Compound & Symmetry & Functional & Electron–phonon contribution to dE_g/dT near 300 K (r2SCAN phonons, no thermal expansion) [meV/K] \\
\hline
pirquitasite (Ag2ZnSnS4) & I-4 & DFT-r2SCAN & -0.09 \\